Calculated properties

compound & space group & theory & result \\
\hline
ordered Hf$_{0.5}$Ti$_{0.5}$Mo$_{3}$ & Cmmm & PBEsol & Debye characteristic temperature from elastic data 367.0 K \\
Ti$_{3}$InB & Pm$\bar{3}$m & HSE06 & volume 15.9 Å3/atom \\